First-principles data

compound	space group	theory	result
ordered CuGa₀.₅Al₀.₅S₂	#82	DFT-r2SCAN	11 component of the elastic stiffness tensor in Voigt notation 118 GPa; 12 component of the elastic stiffness tensor in Voigt notation 69.4 GPa; 13 component of the elastic stiffness tensor in Voigt notation 72.4 GPa; 33 component of the elastic stiffness tensor in Voigt notation 122 GPa; 44 component of the elastic stiffness tensor in Voigt notation 53.2 GPa; 66 component of the elastic stiffness tensor in Voigt notation 53.2 GPa
Ba₃Tm₄O₉	#155	DFT-r2SCAN	11 component of the elastic stiffness tensor in Voigt notation 209 GPa; 12 component of the elastic stiffness tensor in Voigt notation 87.3 GPa; 13 component of the elastic stiffness tensor in Voigt notation 60.4 GPa; 33 component of the elastic stiffness tensor in Voigt notation 235 GPa; 44 component of the elastic stiffness tensor in Voigt notation 46.2 GPa; 14 component of the elastic stiffness tensor in Voigt notation -6.5 GPa
Tm(HCO₂)₃	#160	DFT-r2SCAN	11 component of the elastic stiffness tensor in Voigt notation 166 GPa; 12 component of the elastic stiffness tensor in Voigt notation 89.1 GPa; 13 component of the elastic stiffness tensor in Voigt notation 58.9 GPa; 33 component of the elastic stiffness tensor in Voigt notation 151 GPa; 44 component of the elastic stiffness tensor in Voigt notation 40.0 GPa; 14 component of the elastic stiffness tensor in Voigt notation -7.6 GPa
Sn(BF₄)F	#9	r2SCAN+rVV10 and r2SCAN	44 component of the elastic stiffness tensor in Voigt notation 6.7 GPa; 55 component of the elastic stiffness tensor in Voigt notation 13.1 GPa; 66 component of the elastic stiffness tensor in Voigt notation 15.3 GPa; 15 component of the elastic stiffness tensor in Voigt notation -7.9 GPa; 25 component of the elastic stiffness tensor in Voigt notation 1.6 GPa; 35 component of the elastic stiffness tensor in Voigt notation -4.0 GPa
Er₃BeCrS₇	#173	r2SCAN and PBEsol+U	11 component of the elastic stiffness tensor in Voigt notation 106 GPa; 12 component of the elastic stiffness tensor in Voigt notation 22.7 GPa; 13 component of the elastic stiffness tensor in Voigt notation 37.0 GPa; 33 component of the elastic stiffness tensor in Voigt notation 133 GPa; 44 component of the elastic stiffness tensor in Voigt notation 47.8 GPa
P₂Te₂O₉	#9	DFT-r2SCAN	11 component of the elastic stiffness tensor in Voigt notation 160 GPa; 12 component of the elastic stiffness tensor in Voigt notation 52.9 GPa; 13 component of the elastic stiffness tensor in Voigt notation 26.3 GPa; 22 component of the elastic stiffness tensor in Voigt notation 109 GPa; 23 component of the elastic stiffness tensor in Voigt notation 32.4 GPa; 33 component of the elastic stiffness tensor in Voigt notation 79.9 GPa
CuFeS₂	#122	r2SCAN and HSE06	11 component of the elastic stiffness tensor in Voigt notation 110 GPa; 12 component of the elastic stiffness tensor in Voigt notation 71.1 GPa; 13 component of the elastic stiffness tensor in Voigt notation 71.6 GPa; 33 component of the elastic stiffness tensor in Voigt notation 105 GPa; 44 component of the elastic stiffness tensor in Voigt notation 34.6 GPa; 66 component of the elastic stiffness tensor in Voigt notation 34.8 GPa
HgZnS2	Pna21	DFT-r2SCAN	11 component of the elastic stiffness tensor in Voigt notation 98.2 GPa; 12 component of the elastic stiffness tensor in Voigt notation 55.1 GPa; 13 component of the elastic stiffness tensor in Voigt notation 44.5 GPa; 22 component of the elastic stiffness tensor in Voigt notation 101 GPa; 23 component of the elastic stiffness tensor in Voigt notation 46.6 GPa; 33 component of the elastic stiffness tensor in Voigt notation 121 GPa
TlSbP₂S₆	#4	r2SCAN+rVV10 and r2SCAN	44 component of the elastic stiffness tensor in Voigt notation 18.1 GPa; 55 component of the elastic stiffness tensor in Voigt notation 14.1 GPa; 66 component of the elastic stiffness tensor in Voigt notation 11.4 GPa; 15 component of the elastic stiffness tensor in Voigt notation 2.4 GPa; 25 component of the elastic stiffness tensor in Voigt notation 0.0 GPa; 35 component of the elastic stiffness tensor in Voigt notation 3.6 GPa
LaMg₂NbN₄	#31	DFT-r2SCAN	11 component of the elastic stiffness tensor in Voigt notation 197 GPa; 12 component of the elastic stiffness tensor in Voigt notation 110 GPa; 13 component of the elastic stiffness tensor in Voigt notation 107 GPa; 22 component of the elastic stiffness tensor in Voigt notation 131 GPa; 23 component of the elastic stiffness tensor in Voigt notation 74.7 GPa; 33 component of the elastic stiffness tensor in Voigt notation 165 GPa
ZnHfN₂	#122	DFT-r2SCAN	11 component of the elastic stiffness tensor in Voigt notation 186 GPa; 12 component of the elastic stiffness tensor in Voigt notation 131 GPa; 13 component of the elastic stiffness tensor in Voigt notation 136 GPa; 33 component of the elastic stiffness tensor in Voigt notation 225 GPa; 44 component of the elastic stiffness tensor in Voigt notation 75.4 GPa; 66 component of the elastic stiffness tensor in Voigt notation 70.6 GPa
BaSc₂F₈	#5	DFT-r2SCAN	44 component of the elastic stiffness tensor in Voigt notation 34.5 GPa; 55 component of the elastic stiffness tensor in Voigt notation 24.0 GPa; 66 component of the elastic stiffness tensor in Voigt notation 27.5 GPa; 15 component of the elastic stiffness tensor in Voigt notation -14.6 GPa; 25 component of the elastic stiffness tensor in Voigt notation -6.8 GPa; 35 component of the elastic stiffness tensor in Voigt notation 7.3 GPa
La₅GaTe₈	#82	r2SCAN+rVV10 and r2SCAN	16 component of the elastic stiffness tensor in Voigt notation 1.9 GPa
NbSb₃(PO₄)₆	#146	DFT-r2SCAN	11 component of the elastic stiffness tensor in Voigt notation 99.7 GPa; 12 component of the elastic stiffness tensor in Voigt notation 41.2 GPa; 13 component of the elastic stiffness tensor in Voigt notation 48.3 GPa; 33 component of the elastic stiffness tensor in Voigt notation 87.5 GPa; 44 component of the elastic stiffness tensor in Voigt notation 45.2 GPa; 14 component of the elastic stiffness tensor in Voigt notation -14.4 GPa
Ca3Fe2TiO8	P21	r2SCAN+U and HSE06	44 component of the elastic stiffness tensor in Voigt notation 75.8 GPa; 55 component of the elastic stiffness tensor in Voigt notation 77.4 GPa; 66 component of the elastic stiffness tensor in Voigt notation 61.7 GPa; 15 component of the elastic stiffness tensor in Voigt notation 0.1 GPa; 25 component of the elastic stiffness tensor in Voigt notation -2.6 GPa; 35 component of the elastic stiffness tensor in Voigt notation -0.4 GPa
Na₃SbO₃	#217	DFT-r2SCAN	11 component of the elastic stiffness tensor in Voigt notation 90.6 GPa; 12 component of the elastic stiffness tensor in Voigt notation 23.3 GPa; 44 component of the elastic stiffness tensor in Voigt notation 32.2 GPa
CdSnAsP	Cc	r2SCAN+rVV10 and r2SCAN	44 component of the elastic stiffness tensor in Voigt notation 38.9 GPa; 55 component of the elastic stiffness tensor in Voigt notation 38.9 GPa; 66 component of the elastic stiffness tensor in Voigt notation 18.4 GPa; 15 component of the elastic stiffness tensor in Voigt notation -0.5 GPa; 25 component of the elastic stiffness tensor in Voigt notation 0.9 GPa; 35 component of the elastic stiffness tensor in Voigt notation -0.4 GPa
NaAg(NO2)2	Fdd2	DFT-r2SCAN	44 component of the elastic stiffness tensor in Voigt notation 10.2 GPa; 55 component of the elastic stiffness tensor in Voigt notation 4.2 GPa; 66 component of the elastic stiffness tensor in Voigt notation 12.4 GPa
La2MnO2Se2	Cmc21	r2SCAN and HSE06	11 component of the elastic stiffness tensor in Voigt notation 148 GPa; 12 component of the elastic stiffness tensor in Voigt notation 54.8 GPa; 13 component of the elastic stiffness tensor in Voigt notation 39.4 GPa; 22 component of the elastic stiffness tensor in Voigt notation 120 GPa; 23 component of the elastic stiffness tensor in Voigt notation 55.1 GPa; 33 component of the elastic stiffness tensor in Voigt notation 98.7 GPa
MnP4	Cc	DFT-r2SCAN	44 component of the elastic stiffness tensor in Voigt notation 97.6 GPa; 55 component of the elastic stiffness tensor in Voigt notation 113 GPa; 66 component of the elastic stiffness tensor in Voigt notation 172 GPa; 15 component of the elastic stiffness tensor in Voigt notation -18.3 GPa; 25 component of the elastic stiffness tensor in Voigt notation 16.1 GPa; 35 component of the elastic stiffness tensor in Voigt notation -17.7 GPa
hexagonal BaBr₂	-	r2SCAN+rVV10 and r2SCAN	11 component of the elastic stiffness tensor in Voigt notation 53.2 GPa; 12 component of the elastic stiffness tensor in Voigt notation 27.5 GPa; 13 component of the elastic stiffness tensor in Voigt notation 23.8 GPa; 33 component of the elastic stiffness tensor in Voigt notation 45.6 GPa; 44 component of the elastic stiffness tensor in Voigt notation 17.4 GPa
Hg₃AsS₄Br	#186	DFT-r2SCAN	11 component of the elastic stiffness tensor in Voigt notation 72.1 GPa; 12 component of the elastic stiffness tensor in Voigt notation 29.5 GPa; 13 component of the elastic stiffness tensor in Voigt notation 15.1 GPa; 33 component of the elastic stiffness tensor in Voigt notation 21.9 GPa; 44 component of the elastic stiffness tensor in Voigt notation 9.4 GPa
SnI2O6F2	P21	r2SCAN+rVV10 and r2SCAN	46 component of the elastic stiffness tensor in Voigt notation 1.5 GPa
ordered BeSn₀.₅Si₀.₅P₂	#82	DFT-r2SCAN	11 component of the elastic stiffness tensor in Voigt notation 152 GPa; 12 component of the elastic stiffness tensor in Voigt notation 56.2 GPa; 13 component of the elastic stiffness tensor in Voigt notation 56.8 GPa; 33 component of the elastic stiffness tensor in Voigt notation 151 GPa; 44 component of the elastic stiffness tensor in Voigt notation 76.7 GPa; 66 component of the elastic stiffness tensor in Voigt notation 77.5 GPa